Computed values

formula  system  functional  remark  result
amorphous InGaZnO$_{4}$ with a low mass density of 5.53 g cm⁻³  O atom (bonded to 2 In and 1 Zn; 3.00 Å from the defect) at an O vacancy holding two H (charge 0; as two H on metals; the missing O was bonded to 2 In and 1 Zn; nearest metals In at 2.0 Å, Zn at 2.1 Å, In at 2.1 Å, Zn at 3.6 Å and Zn at 3.6 Å)  LAK on r2SCAN geometries  such values missed their lab check; a learned potential made the glass  ¹⁷O QCC (C_Q) 3.84 MHz
gallium zinc oxide (amorphous, 1 Ga per 1 Zn)  O atom (neighbours Ga at 1.88 Å (which has 4 O), Ga at 1.91 Å (4 O), Zn at 2.13 Å (4 O), Zn at 2.28 Å (4 O); 2.75 Å from the defect) at interstitial H (charge -1; as H on metal; nearest metals Zn at 1.6 Å, Ga at 2.6 Å, Zn at 2.6 Å, Zn at 3.0 Å and Ga at 3.1 Å)  HSE06 on r2SCAN geometries  such values missed their lab check; a learned potential made the glass; usually not the lowest form at this charge; the sign means little, as η is near 1  ¹⁷O QCC (C_Q) -3.64 MHz; η (EFG) 0.96